Computed values

Within r²SCAN, MgHgZn₂S₃Se [Cm, monoclinic] is found to have an enthalpy of formation of -0.92 eV/atom.
Within r2SCAN+rVV10, Ti₂W₂AgCu₅ [P4mm, tetragonal] (remark: doubtful: it includes the strain energy of another functional's geometry) is found to have an enthalpy of formation of 0.14 eV/atom.
NaLi₂IrH₆ [P3̄m1, trigonal] was studied in SG4, where its enthalpy of formation equals -0.38 eV/atom.
Within PET-OMat-S (machine-learned potential), Ga₆InN₂As₅ [Cm, monoclinic] is found to have an enthalpy of formation of -0.15 eV/atom.
Within r2SCAN+D3(BJ), TaIr₃ [R3̄m, rhombohedral] is found to have an enthalpy of formation of -0.74 eV/atom.
Within MACE-MPA-0 (machine-learned potential), Fe₃Cu [Fm3̄m, cubic] is found to have an enthalpy of formation of 0.17 eV/atom.
Within BEEF-vdW, TiPtCo2 [P21/m] (remark: doubtful: it includes the strain energy of another functional's geometry) is found to have an enthalpy of formation of -0.40 eV/atom.
ZrCoGe₂ [P4/nmm, tetragonal] was studied in r²SCAN, where its enthalpy of formation equals -0.52 eV/atom.